Relaxed structures from a DFT study of these cases:
- an N dangling bond (backed by two Si) with added H near the interface of Si3N4 on the polar faces of GaN
- an N dangling bond (backed by two Si) near the interface of Si3N4 on the polar faces of GaN

They can include metastable forms and reference structures, such as a clean host or a free molecule. Learned potentials proposed many of the starting structures, and made any amorphous part.

A periodic cell (Ga75H21N146Si50, charge +3, net moment 1 μB), relaxed in r2SCAN:
292
Lattice="11.4786 0 0 -0.4415 11.4701 0 -0.2932 -0.2245 23.9293" pbc="T T T"
H 7.221 10.319 0.011
N 10.158 1.236 0.438
N 0.027 6.638 0.54
N 9.181 4.409 0.683
N 6.983 1.975 0.778
N 3.836 2.726 0.831
N 0.749 3.582 0.836
N 6.128 4.99 0.752
N 2.17 8.87 0.799
N 10.529 9.645 0.753
N 4.298 11.099 0.774
N 8.289 7.363 0.909
N 5.258 8.093 0.868
N 1.677 0.473 1.005
N 3.043 5.783 1.012
N 7.41 10.414 0.998
Ga 8.72 2.511 1.252
Ga 10.106 7.848 1.338
Ga 9.217 10.98 1.311
Ga 0.305 1.755 1.396
Ga 5.706 3.186 1.413
Ga 10.929 4.895 1.426
Ga 4.837 6.291 1.42
Ga 1.706 7.091 1.394
Ga 0.81 10.123 1.382
Ga 6.54 0.286 1.451
Ga 3.467 0.929 1.484
Ga 2.545 4.004 1.497
Ga 7.852 5.569 1.457
Ga 3.923 9.351 1.489
Ga 7 8.63 1.552
N 0.354 1.745 3.337
N 8.792 2.509 3.262
N 10.962 4.838 3.338
N 1.692 7.094 3.34
N 10.104 7.855 3.295
N 0.814 10.143 3.327
N 9.215 10.943 3.284
N 6.527 0.205 3.394
N 3.465 0.955 3.403
N 5.648 3.266 3.363
N 2.564 4.015 3.407
N 7.867 5.556 3.371
N 4.795 6.318 3.361
N 3.904 9.371 3.398
N 6.994 8.616 3.45
Ga 1.677 0.46 4.018
Ga 10.072 1.236 4.002
Ga 7.01 2 3.971
Ga 3.908 2.745 4.048
Ga 0.787 3.524 4.02
Ga 9.199 4.271 3.989
Ga 6.103 5.03 4.025
Ga 3.019 5.815 4.017
Ga -0.071 6.607 4.024
Ga 8.344 7.341 4.019
Ga 2.127 8.877 4.026
Ga 10.515 9.654 3.975
Ga 7.449 10.431 4.01
Ga 5.227 8.095 4.059
Ga 4.35 11.158 4.066
N 7.002 1.991 5.929
N 9.21 4.277 5.93
N 10.53 9.651 5.922
N 1.684 0.458 5.962
N 10.09 1.226 5.951
N 3.896 2.745 5.98
N 0.806 3.511 5.955
N 6.106 5.038 5.955
N 3.017 5.807 5.953
N -0.067 6.586 5.956
N 8.34 7.347 5.95
N 5.22 8.094 5.982
N 2.123 8.878 5.958
N 7.45 10.416 5.952
N 4.338 11.161 5.995
Ga 6.559 0.21 6.606
Ga 3.444 0.965 6.635
Ga 0.372 1.732 6.637
Ga 8.759 2.495 6.593
Ga 5.673 3.247 6.602
Ga 2.572 4.023 6.618
Ga 10.972 4.792 6.599
Ga 7.881 5.557 6.568
Ga 4.782 6.303 6.614
Ga 1.705 7.089 6.606
Ga 10.098 7.882 6.604
Ga 7.001 8.626 6.58
Ga 3.891 9.371 6.617
Ga 0.802 10.151 6.632
Ga 9.212 10.912 6.613
N 8.758 2.494 8.538
N 5.664 3.236 8.547
N 10.99 4.789 8.543
N 7.876 5.564 8.499
N 1.716 7.085 8.54
N 10.107 7.903 8.546
N 6.993 8.624 8.517
N 3.889 9.353 8.549
N 6.545 0.192 8.559
N 3.443 0.964 8.581
N 0.387 1.725 8.598
N 2.575 4.015 8.568
N 4.784 6.286 8.553
N 0.815 10.146 8.591
N 9.214 10.907 8.565
Ga 9.201 4.298 9.131
Ga -0.059 6.6 9.143
Ga 8.332 7.353 9.123
Ga 5.233 8.082 9.146
Ga 10.083 1.224 9.201
Ga 6.994 1.975 9.19
Ga 3.898 2.744 9.219
Ga 0.826 3.511 9.245
Ga 6.129 5.016 9.163
Ga 3.011 5.797 9.207
Ga 2.132 8.857 9.228
Ga 7.444 10.394 9.187
Ga 4.318 11.137 9.18
Ga 1.703 0.439 9.291
Ga 10.542 9.677 9.287
N 8.345 7.372 11.036
N 10.065 1.238 11.138
N 9.197 4.335 11.053
N 6.142 4.98 11.116
N -0.059 6.63 11.061
N 5.245 8.039 11.081
N 4.279 11.085 11.114
N 6.995 1.954 11.157
N 3.9 2.744 11.181
N 0.828 3.522 11.246
N 3.007 5.789 11.165
N 2.146 8.823 11.182
N 7.433 10.387 11.152
N 1.715 0.421 11.271
N 10.553 9.735 11.314
Ga 6.481 0.145 11.71
Ga 8.776 2.559 11.701
Ga 10.955 4.865 11.654
Ga 7.876 5.619 11.717
Ga 4.804 6.247 11.705
Ga 10.09 7.893 11.732
Ga 7.001 8.584 11.702
Ga 5.677 3.21 11.764
Ga 1.671 7.047 11.815
Ga 3.932 9.276 11.751
Ga 3.489 0.943 11.869
Ga 0.348 1.703 11.86
Ga 2.608 4.029 11.883
Ga 9.129 10.993 11.866
Ga 0.923 10.094 12.004
H 3.755 1.108 13.445
H 0.211 1.54 13.402
N 6.122 -0.021 13.544
N 8.936 2.944 13.555
N 10.781 5.193 13.587
N 8.068 5.769 13.639
N 4.996 6.095 13.614
N 10.001 7.809 13.631
N 6.983 8.276 13.595
N 4.058 8.669 13.748
N 2.998 4.242 13.844
N 1.421 7.079 13.752
N 9.044 -0.021 13.929
N 5.601 3.121 13.888
H -0.031 4.524 13.998
N 1.555 9.778 13.959
H 6.586 3.355 14.074
Si 9.139 4.565 14.088
H 4.259 9.609 14.126
Si 8.402 7.413 14.153
Si 5.497 7.617 14.202
Si -0.222 6.822 14.269
Si 4.642 4.637 14.396
H 0.459 2.676 14.46
Si 2.389 8.315 14.489
H 9.344 10.951 14.476
Si 5.644 1.308 14.571
Si 6.982 11.146 14.612
Si 8.85 1.698 14.707
N 0.547 3.416 15.163
Si 0.896 10.581 15.247
N 7.276 1.348 15.286
Si 2.14 3.945 15.329
N 1.532 0.796 15.489
N 10.675 10.639 15.678
N 9.197 4.327 15.759
N 4.666 0.482 15.892
N 10.107 1.835 15.91
N 3.335 2.778 15.86
N 5.698 7.636 15.912
N 8.474 7.849 15.86
N 6.594 10.16 15.928
N -0.381 6.784 16.021
N 4.75 4.828 16.116
Si 3.029 1.168 16.249
Si 10.602 3.462 16.188
N 2.812 8.03 16.18
Si -0.097 0.798 16.274
H 9.03 5.12 16.364
N 1.968 5.28 16.423
Si 7.045 8.575 16.447
Si 9.81 7.58 16.902
Si 4.386 7.933 16.907
N 1.295 10.026 16.894
Si 5.284 10.865 16.913
Si 4.573 3.346 17.003
H 6.442 2.052 17.07
Si 3.471 5.403 17.221
Si 0.497 5.762 17.168
Si -0.357 10.19 17.297
N 4.252 9.586 17.524
N 11.085 4.208 17.627
Si 2.517 9.168 17.6
N 5.711 2.348 17.726
H 6.821 6.034 17.847
N 2.602 1.362 17.904
N 10.313 8.908 17.945
N -0.127 0.313 18.003
N 9.41 6.43 18.099
N 4.085 6.701 18.116
N 6.866 0.112 18.173
N 3.506 3.991 18.195
N 7.092 8.756 18.159
H 1.974 0.648 18.253
H 8.766 2.138 18.628
N 0.614 6.744 18.604
Si 7.939 5.986 18.802
Si 2.678 2.719 18.94
Si 7.383 10.35 18.879
N 9.652 2.2 19.126
Si 10.074 3.881 19.066
Si 5.935 1.258 19.16
N 2.122 8.845 19.338
Si 10.366 0.675 19.408
N 8.371 4.422 19.35
Si 10.574 6.509 19.384
N 8.989 10.664 19.505
Si 10.121 9.289 19.645
Si 6.514 8.119 19.724
Si 4.294 6.282 19.838
Si 1.62 7.267 19.943
N 4.991 -0.074 19.961
N 1.316 3.022 19.988
N 3.817 2.294 20.124
N 10.95 4.972 20.097
N 5.436 4.898 20.176
N 2.58 5.855 20.28
N 7.508 6.855 20.258
N 9.914 7.767 20.332
N 4.906 7.922 20.288
N 6.651 9.75 20.323
N 6.404 2.468 20.377
Si 7.125 4.03 20.436
N 2.149 0.315 20.498
Si 1.15 4.657 20.615
N -0.017 9.88 20.605
Si 1.726 10.058 20.574
Si 3.781 0.731 20.788
Si 4.901 3.363 20.751
Si 4.795 9.728 20.804
Si 1.128 1.581 21.048
N 10.989 0.93 21.134
H -0.381 10.693 21.117
Si 8.701 7.374 21.473
H 0.18 8.23 21.532
N 0.723 7.365 21.577
N 3.142 9.875 21.682
Si 7.274 10.09 21.917
N 8.365 0.287 22.148
N 7.364 4.3 22.178
N 0.814 4.826 22.347
N 8.221 8.746 22.335
N 4.502 3.646 22.414
N 9.557 6.02 22.367
N 5.541 10.139 22.414
H 7.56 0.827 22.489
N 4.073 0.933 22.475
Si 9.8 1.26 22.475
N 10.123 3.037 22.52
N 1.651 2.246 22.575
H 5.484 6.127 22.563
Si -0.159 6.235 22.636
Si 8.968 4.4 22.835
Si 5.793 4.727 22.924
Si 4.064 10.822 22.946
Si 3.435 2.4 23.033
Si 0.365 3.344 23.035
H 1.932 8.626 23.705
H 10.136 9.389 23.662
H 7.941 7.3 23.828
H 5.019 7.934 23.777
